DFT results

| crystal | space group | system | theory | remark | result |
|---|---|---|---|---|---|
| wurtzite GaN | P6_3mc, #186 | gallium self-interstitial paired with gallium-site cadmium (Ga_i–Cd_Ga), charge 0 | DFT-r2SCAN | such values missed their lab check | initial-state N 1s BE shift vs. the perfect crystal (avg. of 2 atoms, 1.7 Å from defect center) 0.29 eV; defect-induced change in the 1s binding energy of one nitrogen atom 2.7 Å from the center of the defect (initial-state model, relative to the perfect crystal) -0.42 eV; defect-induced change in the 1s binding energy of one nitrogen atom 2.9 Å from the center of the defect (initial-state model, relative to the perfect crystal) 0.20 eV; defect-induced change in the 1s binding energy of one nitrogen atom 3.0 Å from the center of the defect (initial-state model, relative to the perfect crystal) -0.39 eV; defect-induced change in the 1s binding energy of one nitrogen atom 3.1 Å from the center of the defect (initial-state model, relative to the perfect crystal) -0.48 eV; initial-state N 1s BE shift vs. the perfect crystal (avg. of 2 atoms, 3.8 Å from defect center) -0.33 eV |
| aqueous [Mo(C2H4NO2)(OH)3(H2O)] | - | distorted octahedral, triplet, ligand bound by 1 amine N and 1 carboxyl O; ligand, in any protonation state: glycinate | ωB97M-V/SMD//B3LYP-D4 with no outer waters | - | highest occupied molecular orbital (HOMO) energy -8.105 eV; LUMO energy (may be a diffuse state) 0.268 eV; implicit-solvent free energy of solvation -197.8 kJ/mol; electric dipole moment (μ) 14.23 D |
| argutite (GeO2) | - | vacant germanium site paired with germanium-site silicon (Va_Ge–Si_Ge), charge -3, spin 1/2, about C1 symmetry, nucleus: O with 1 Si at 1.80 Å and 2 Ge at 1.90 to 1.96 Å, 2.32 Å from the atom with the most spin | PBEsol on HSE06 geometries | - | ¹⁷O isotropic hyperfine coupling constant -19.5 MHz; axial component of the ¹⁷O hyperfine tensor, (A∥ − A_iso)/2 -23.9 MHz; eQV_zz/h at the ¹⁷O nucleus 5.16 MHz; site spin magnetisation (Voronoi-cell integration) 0.143 electrons |
| In-Ga-Zn oxide (amorphous, 1:2:1 metal atomic ratio) | - | O atom (bonded to 1 In and 2 Ga; to 2 In and 2 Ga without the defect; 3.34 Å from the defect) at an O vacancy holding one H (charge -1; as H on metal; the missing O was bonded to 1 In and 2 Ga; nearest metals Ga at 1.7 Å, Ga at 2.1 Å, Ga at 2.5 Å, In at 3.2 Å and In at 3.4 Å) | DFT-r2SCAN | such values missed their lab check; a learned potential made the glass; metals trap two of the electrons, and in HSE06 such forms are almost never as stable as charge +1; includes a lasting rearrangement of the glass | ¹⁷O QCC (C_Q) 4.67 MHz; asymmetry parameter of the nuclear quadrupole interaction 0.85 |
| wurtzite ZnO | - | oxygen-site nitrogen paired with zinc-site indium (N_O–In_Zn), charge 0, C3v symmetry, local vibrational mode: the 2nd highest of 2, 2-fold degenerate | DFT-r2SCAN | its lab check passed, but had no case like this | wave number within the harmonic approximation 626 1/cm; wavenumber ν̃ in the harmonic approximation from the smaller displacement set of the XC functional comparison 629 1/cm; harmonic frequency ω with nitrogen-15 substituted for the defect's nitrogen-14 atom 609 1/cm |
| wurtzite AlN | P6_3mc, #186 | vacant aluminum site paired with aluminum-site calcium (Va_Al–Ca_Al), net spin 2 μB at charge -2 and 1 μB at charge -3, in a metastable form at charge -2 | HISS | the pair isn't bound at some charges; this method missed its lab check | (2−/3−) triple acceptor level above the valence band 3.13 eV; (2−/3−) triple acceptor level below the conduction band 3.49 eV |
| non-crystalline CaMgSi2O6 | - | reaction Ca-O + H2 → Ca-H + H-O of one molecule with one Ca-O bond, lowest found in a search over such bonds | PBE0-D3(BJ) on r2SCAN+rVV10 geometries | the same calculation in r2SCAN+rVV10 missed its lab check on reaction energies; a learned potential made the glass; the search is unsure in glasses with a metal | energy change on reaction, starting from the free gas and the gas-free glass (negative when favoured) 0.67 eV |
| aqueous [Mn(C3H3O4)(H2O)4]⁺ ion | - | octahedral, sextet, ligand bound by 2 carboxyl O, protonated at carboxyl O; ligand, in any protonation state: malonate | ωB97M-V/SMD//B3LYP-D4 with no outer waters | - | lowest Mn–O(carboxyl) Wiberg bond index 0.14; largest Wiberg bond index between Mn and a carboxyl O of the ligand 0.21; lowest Mn–H2O bond order (Wiberg) 0.14; largest Mn–water Wiberg bond order 0.15 |
| bare C54-TiSi2(001) | - | S atom (bonded to 2 Si and Ti of the surface) of reacted SOCl2 (split into S (on Si and Ti), O (on Si and Ti) and 2 × Cl (on Ti)), coverage 0.64 per nm² | r2SCAN ΔSCF on r2SCAN+rVV10 geometries | its lab check passed, but had no case like this; the thin slab distorts; the surface is metastable, as it has a lower form; other products may be lower | S 2p3/2 core-level binding energy relative to E_F (calibrated against one experimental peak) 162.15 eV |
| loss of one H atom from adsorbed CHCCCHCCHO to the Ir(100) surface, leaving CHCCCHCCO* and H* | - | - | rev-vdW-DF2 | not checked against measurements | reaction energy relative to isolated adsorbed species, without coadsorbate interactions -0.10 eV |
| fluorine interstitial (F_i) in amorphous In-Zn oxide with In:Zn = 2:1 | - | at a site where it rests at charge -1 as a fluoride ion, with F bonded to Zn at 2.07 Å, Zn at 2.08 Å, Zn at 2.24 Å, Fermi level at the conduction band minimum, against ½F2 | DFT-HSE06 | a learned potential made the glass; not checked against measurements; one site in one model | energy of formation for charge state -1 -2.58 eV |
| the aqueous cleavage of the Ge-F bond of [GeF4-F]⁻ by water (helped by HF) | - | 3 further explicit waters, etchant at 1 mol/L, associative path | B3LYP-D4/C-PCM | this method missed its lab check | rise in G at 25 °C evaluated between the same two points as the ωB97M-V barrier 71.0 kJ/mol |
| ordered Ga0.5Al0.5Sb | P-4m2, #115 | aluminum-site vanadium, an ordered alloy, in the growth that favours it most, with chemical potentials relative to the elements of -0.36 eV for V and -0.36 eV for Al | r2SCAN+rVV10 with HSE06 band edges | the defect may not keep this charge in a larger cell; not checked against measurements | formation energy (charge -2, Fermi level at VBM) 3.95 eV |
| bare β-Si3N4 (0001) surface | - | surface Si atom (bonded to 3 N, and to N of the adsorbate; 0.3 Å below the adsorbate-free surface's top heavy atom; one of 3 alike) beside intact adsorbed W(NtBu)2(NMe2)2, coverage 0.67 per nm² | PBEsol ΔSCF on r2SCAN+rVV10 geometries | its lab check passed, but had no case like this; the surface is metastable, as it has a lower form; partly dissociated, with a bond stretched by over 18% | E_B(Si 2p3/2) (adsorbate-free surface E_vac = 0, calibrated to one experimental line) 106.86 eV; ΔBE(Si 2p3/2) vs. the substrate peak 0.14 eV |
| amorphous In-Zn-O with In:Zn = 1:1 | - | Zn atom (neighbours O at 1.90, 1.92 and 2.01 Å; H at 1.66 Å; nearest metal Zn at 2.98 Å; 1.66 Å from the defect) at an O vacancy holding two H (charge +2; as one H on metal and a hydroxyl; the missing O was bonded to 3 In and 1 Zn; nearest metals Zn at 1.8 Å, In at 2.2 Å, In at 2.3 Å, In at 2.8 Å and In at 3.0 Å) | HSE06 ΔSCF on r2SCAN geometries | not checked against measurements; a learned potential made the glass; without the cell's charged background, about 0.2 eV higher per unit of positive charge | Zn 2p core-level binding energy shift relative to the Zn average in the defect-free film 0.95 eV |
| Fe interstitial in hydrogenated amorphous silicon carbonitride (a-SiCN:H, 39 at.% H) | - | charge -1, Fermi level at mid-gap, mean over cells' lowest sites | HSE06 on r2SCAN geometries | not checked against measurements; the glass is a bond-switching model | solution energy relative to an isolated Fe atom -0.97 eV |